Formula	Symmetry	System	Method	Remark	Result
amorphous gallium-zinc oxide (2:1 Ga:Zn)	-	Ga atom (neighbours O at 1.84, 1.87 and 1.88 Å; nearest metal Zn at 2.80 Å; 2.07 Å from the defect) with the most spin in its sphere at an O vacancy (charge +1; the missing O was bonded to 2 Ga and 1 Zn; nearest metals Zn at 1.9 Å, Ga at 2.1 Å, Ga at 2.3 Å, Ga at 3.5 Å and Zn at 3.8 Å)	LAK on r2SCAN geometries	a learned potential made the glass; this form is never the stable one in HSE06	atomic s spin population ρs in the PAW sphere 0.080 electrons; p-electron spin moment of the atom within its PAW sphere 0.099 electrons; d contribution to the atomic spin moment inside the PAW sphere 0.008 electrons
bare W(110) slab	-	C atom (in C8H23HfN4; bonded to 2 H and N, and to 3 W of the surface) of reacted Hf(NMe2)4 (split into C8H23HfN4 (on W) and H (on W)), adsorbed at an areal density of 0.88/nm²	r2SCAN on r2SCAN+rVV10 geometries	other products may be lower	ground-state Bader charge of C -0.15 e; Bader charge of C with the core hole (hole charge included) -0.90 e; adsorbate Bader electron gain in the core-hole state (overstates charge transfer) 0.70
fragmentation of AgH into silver and hydrogen atoms in the vapor phase	-	-	B2GP-PLYP-D3(BJ)//ωB97X-D3(BJ)	not checked against measurements	D_0 2.15 eV
ring opening of adsorbed cyclo[C(C)CHCHCHCHCH] to CHCHCHCHCHCC* on Mo(110)	-	-	r2SCAN+rVV10//rev-vdW-DF2	the same calculation in rev-vdW-DF2 missed its lab check	intrinsic activation energy of the surface step, from the adsorbed reactant 0.79 eV
ordered Sc0.125Al0.875N	Cm	scandium-site molybdenum (Mo_Sc), chemically ordered alloy	r2SCAN with HSE06 band edges	-	highest stable defect charge state 3 e; lower end of the stable charge-state range -2 e
amorphous InGaZnO4 (cooled at 3 K/ps)	-	Zn atom (bonded to 4 O; 3.72 Å from the defect) at an O vacancy (charge 0; the missing O was bonded to 2 Ga and 2 Zn; nearest metals Ga at 1.5 Å, Zn at 1.8 Å, Zn at 1.9 Å, Ga at 2.4 Å and Zn at 3.5 Å)	HSE06 on r2SCAN geometries	such values missed their lab check; a learned potential made the glass	⁶⁷Zn NQCC (C_Q) 15.0 MHz
amorphous SiO2 with 4.1×10¹⁴ OH/cm²	-	bis(ethylcyclopentadienyl)ruthenium adsorbed on a full inhibitor layer of dichlorodimethylsilane (bound by SiMe2Cl2 + H* → SiC2H6Cl* + HCl; 2.8 per nm²), 1.45 nm² surface unit cell	r2SCAN+rVV10	not checked against measurements; one patch of a glass that a learned potential made; the slab has a lower form	molecular adsorption energy, E(surface + molecule) − E(surface) − E(molecule) -0.62 eV
stepped (000-1) surface of 4H-SiC (bilayer step height), all other surface sites capped by H	-	reaction SiH3* → SiH2* + H* (decomposition of an adsorbed fragment; the group's H moves to a surface Si atom that is two bonds from its site) at two neighbouring atoms of a step's edge (Si-SiH3 and bare Si), surface cell area 2.62 nm²	transition-state theory on ωB97M-V//r2SCAN+rVV10	r2SCAN+rVV10 missed its lab check on barriers	log10 k (k in s⁻¹) at 1100 °C 10.7; log10 k (k in s⁻¹) at 1350 °C 11.0; log10 k (k in s⁻¹) at 1600 °C 11.3
molybdenum interstitial in amorphous Zn2SiO4	-	electron chemical potential at midgap	HSE06 on r2SCAN geometries	not checked against measurements; a learned potential made the glass; a higher charge may be more stable	ground-state charge state 3 e
hafnon (HfSiO4)	-	vacant hafnium site (Va_Hf), charge -1, spin 1/2, about C1 symmetry, nucleus: O with 1 Si at 1.69 Å and 1 Hf at 2.36 Å, with the most spin	HSE	this charge is never the stable one	smallest-magnitude principal value of the ¹⁷O hyperfine tensor 87.8 MHz; intermediate-magnitude principal value of the ¹⁷O hyperfine tensor 91.1 MHz; largest-magnitude principal value of the ¹⁷O hyperfine tensor -301 MHz; A_iso^core(¹⁷O) 109 MHz
P6_3mc ZnO with a substitutional Hf_Zn concentration of 5.9×10²⁰ cm⁻³ (1.39% of Zn sites)	-	periodically repeated neutral dopants, lattice constants fixed at the undoped r2SCAN values	r²SCAN	not checked against measurements	mean normal strain (εxx + εyy + εzz)/3 on freeing the cell 0.266 %; fractional change in the c lattice constant if the supercell were relaxed 0.179 %; basal-plane strain upon cell relaxation 0.310 %; dopant-induced linear strain normalized to dopant density 4.53 Å^3; calculated bandgap shift caused solely by the dopants' lattice strain -0.010 eV
a single W adatom on Ru(0001) under 3% of biaxial compression	-	-	r2SCAN+rVV10	-	shortest interatomic distance to Ru at the equilibrium adsorption site (lowest in energy) 2.33 Å; Δz from the clean surface's topmost atom, at the most stable binding site 1.80 Å; q_Bader at the most stable adsorption site 0.52 e; abs(ms) of the adatom from Hirshfeld partitioning, lowest-energy adsorption site 0.00 Bohr magnetons; relative energy of the hcp site with respect to the fcc site -0.461 eV
one Y atom on free-standing monolayer h-BN with a divacancy	-	where it lands	r2SCAN+rVV10	-	Bader charge of Y 1.62 e; Hirshfeld spin moment of Y 0.52 Bohr magnetons; spin moment of the whole cell (N↑ − N↓) 1 Bohr magnetons; d_min(Y–N) 2.10 Å; d_min(Y–B) 2.77 Å
gas-phase dissociative ionization e⁻ + Al(NEt2)3 → Al(NEt2)2⁺ + NEt2 + 2 e⁻	-	-	r2SCAN-D4//ωB97X-D3(BJ)	not checked against measurements	Eth (thermochemical, 0 K) 9.19 eV
monoclinic HfO2	-	tantalum interstitial (Ta_i), M_tot = 0 μ_B at q = +3, M_tot = 1 μ_B at q = +2	HSE	the spin is unsure; a lower electronic state was found; such energies were too low in their lab check	vertical PL energy, conduction band electron captured by the defect at q = +3 1.39 eV; vertical absorption energy for exciting an electron from the defect at charge +2 to the conduction band 3.26 eV
Cu2O(100) model of the Cu native oxide, with 5.6 bridging OH sites per nm²	-	reaction O-H* + HfCp(OMe)3 → O-Hf(OMe)3* + CpH (HfCp(OMe)3 = (cyclopentadienyl)trimethoxohafnium), lateral cell area 1.43 nm², under 10 Pa of gas	transition-state theory on optB88-vdW//r2SCAN+rVV10	r2SCAN+rVV10 missed its lab check on sticking probabilities; with estimated vibrations	log10 of the surface reaction rate constant relative to the adsorbed state, k in s⁻¹, T = 250 °C 6.6
free pair of neutral calcium and antimony atoms	-	pair energy minus the sum of the isolated-atom energies, lowest state found	scalar-relativistic CCSD(T)	not checked against measurements	pair potential V(r) at r = 0.6 Å 1031.6 eV; pair potential V(r) at r = 0.7 Å 608.7 eV; pair potential V(r) at r = 0.8 Å 381.5 eV; pair potential V(r) at r = 0.9 Å 252.0 eV; pair potential V(r) at r = 1 Å 172.1 eV; pair potential V(r) at r = 1.1 Å 118.9 eV
beta-Ga2O3	C2/m	gallium-site antimony (Sb_Ga), charge 0, on the Ga site with 6 O at 1.94 to 2.07 Å, atom: O with 3 Ga at 1.85 to 1.96 Å, 3.3 Å from the defect	PBEsol ΔSCF on r2SCAN geometries	such values missed their lab check	oxygen 1s core-electron binding energy minus its value at the same site in the defect-free lattice 0.17 eV; ΔEB(O 1s) relative to the perfect-crystal O site average 0.28 eV
short-circuited Pd(111)/Pca2_1-HfO2(001)/Pd(111) heterostructure	-	monodomain ferroelectric 8 cation layers thick, fcc Pd strained to be commensurate with it, sharp interfaces, zero of polarization at cubic fluorite	r2SCAN+rVV10	not checked against measurements; the electrode is strained by up to 5.3%; an electrode reconstructed	Pz(mid-film structure) − Pz(cubic fluorite) at zero field 60.6 μC/cm²; D-field in the middle of the film 61.7 μC/cm²; perpendicular strain ε⊥ at the centre of the film, measured from bulk with the same in-plane lattice -0.3 %
H_O (one H on an O site) in amorphous In-Ga-Zn oxide with In:Ga:Zn = 1:3:2	-	n-type limit (EF at the CBM), references ½O2 and ½H2	HSE06 (relaxed in HSE06)	a learned potential made the glass; not checked against measurements; some of its traps are shallow in r2SCAN, and may ionise in a larger cell	σ(E_f) over sites, q = -1 0.49 eV
bare anatase TiO2(001)	-	surface O atom (bonded to 3 Ti; 2.5 Å below the surface's top heavy atom; one of 9 alike)	r2SCAN on r2SCAN+rVV10 geometries	the real surface's full reconstruction is left out	ground-state Bader charge of O -1.15 e; Bader charge of O with the core hole (hole charge included) -0.75 e
[Te(C6H5O7)(OH)4]- (solvent: water)	-	octahedral, singlet, ligand bound by 1 alcohol O and 1 carboxyl O, protonated at carboxyl O; ligand, in any protonation state: citrate	B3LYP-D4/C-PCM with no outer waters	-	maximum harmonic vibrational wavenumber 3719 cm^-1
the gas-phase ion-pair formation e⁻ + SnCl3I → SnCl3⁺ + I⁻ + e⁻	-	-	ωB97M-V//ωB97X-D3(BJ)	not checked against measurements	Eth (thermochemical, 0 K) 8.09 eV
gas-phase reaction [InCl2(NEt2)]2 → 2 InCl2(NEt2)	-	-	PBE0-D3(BJ)	not checked against measurements	reaction enthalpy for dissociation at 298 K 247.3 kJ/mol; reaction entropy change at 298 K, 1 bar 252 J/(mol K)
MFM capacitor at V = 0 (film: Pca21 Hf0.5Zr0.5O2 (001), both electrodes: TiN (111) with Ti termination)	-	8 cation planes thick, ordered alloy, rock-salt TiN strained to fit the film, abrupt single-domain model, polarization counted from cubic fluorite, with 1/6 O removed for each outermost cation at its top interface, polarized away from the top interface	r2SCAN+rVV10	the same calculation in HSE06 missed its lab check; the film became distorted at an interface	Φn (P pointing away from the interface) 0.82 eV; φBn at the interface where P points from the film into the electrode 0.50 eV; p-type SBH (polarization away from the interface) 3.76 eV; hole barrier Φh at the interface with positive bound polarization charge 4.07 eV
gas-phase reaction AuMe3(py) → AuMe3 + pyridine	-	py: pyridine	ωB97M(2)//PBE0-D3(BJ)	this method missed its lab check	bond dissociation enthalpy (BDE) at 298 K 133.1 kJ/mol
amorphous indium-zinc oxide (1:1 In:Zn)	-	In atom (with a share of the trapped electrons; neighbours O at 2.16, 2.17 and 2.25 Å; nearest metal In at 2.93 Å; 4.36 Å from the defect) at interstitial H (charge -1; as a hydroxyl; nearest metals Zn at 2.5 Å, In at 2.6 Å, In at 2.7 Å, Zn at 2.8 Å and In at 2.8 Å)	HSE06 ΔSCF on r2SCAN geometries	not checked against measurements; a learned potential made the glass; it may ionize in a larger cell; metals trap two of the electrons, and in HSE06 such forms are almost never as stable as charge +1; includes a lasting rearrangement of the glass; without the cell's charged background, about 0.2 eV higher per unit of positive charge	In 3d BE shift vs. mean In BE of the defect-free film -0.56 eV
LaAg2	Imma	r²SCAN geometry, a < b < c setting	HSE06 + Boltzmann transport with a constant mean free path	the same calculation in r2SCAN missed its lab check; a component's sign depends on the scattering that is assumed	ordinary RH at 295 K (H ∥ a, low-field limit, negative if electron-like) -3.12 ×10⁻¹⁰ m³/C; ordinary RH at 295 K (H ∥ b, low-field limit, negative if electron-like) 1.11 ×10⁻¹⁰ m³/C; ordinary Hall coefficient R0 in the low-field limit (T = 295 K, H ∥ c, negative for electrons) 0.379 ×10⁻¹⁰ m³/C; ordinary RH at 295 K (low-field limit, directional average, negative if electron-like) -0.546 ×10⁻¹⁰ m³/C
O_i in a-In-Ga-O (In:Ga = 1:1)	-	at a site where it rests at charge 0 as a peroxide ion, with O bonded to In at 2.17 Å, In at 2.19 Å, and O bonded to Ga at 1.96 Å, Ga at 2.20 Å, In at 2.29 Å	HISS	a learned potential made the glass; not checked against measurements, and a related check on crystals missed; a single hole may be bound too weakly; one site in one model	(0/-1) charge transition level below the CBM 0.74 eV; (-1/-2) charge transition level below the CBM 1.95 eV; (0/-1) charge transition level above the VBM 3.05 eV; (-1/-2) charge transition level above the VBM 1.83 eV
LiPdIn2	Fm-3m	-	RPBE + Boltzmann transport with electron-phonon scattering	the same calculation in r2SCAN missed its lab check	phonon-limited electrical resistivity at 295 K 10.5 micro-ohm cm; electron mean free path at 295 K, ρλ/ρph 11.2 nm
O-covered Ir(111) (0.25 ML, fcc sites, 2×2)	-	Cl atom (bonded to W, and to Ir of the surface; one of 2 alike) of intact adsorbed WCl5, adsorbed at an areal density of 0.98/nm²	r2SCAN ΔSCF on r2SCAN+rVV10 geometries	its lab check passed, but had no case like this; a bond of the surface opens	EB(Cl 2p3/2) (EF = 0, calibrated to one experimental line) 198.23 eV
amorphous Si3N4 with NH2 and NH surface densities of 4.3 and 4.3 nm⁻²	-	etch step (*N)2(*NH)Si(NH2) + H2O(g) → (*N)2Si(NH2)(OH) + *NH2 (H2O breaking the Si-N back bond (to *NH)), four-coordinate Si site, Si-N = 1.71/1.71/1.81/1.85 Å in the initial state, 1.71 Å bond dissociates, 1.16 nm² periodic cell	r2SCAN+rVV10	not checked against measurements; one patch of a glass that a learned potential made; one site of one small amorphous model; the surface is metastable, as it has a lower form	binding energy of the reactant to the surface (negative if bound) -0.73 eV; reaction energy from separated reactants to product at the most favorable site found 1.71 eV